Simulation summary

CCSD(T)//ωB97X-D3(BJ) gives the gas-phase dissociative ionization e⁻ + SiMe3(NEt2) → SiMe3⁺ + NEt2 + 2 e⁻ (remark: not checked against measurements) a reaction threshold energy from thermochemistry at 0 K of 10.36 eV.